Simulation summary

When CsPbBr3 (R-3c) (+3% biaxial strain in the (0001) plane, other dimensions held) is calculated with rSCAN, the calculated band gap is 2.4 eV.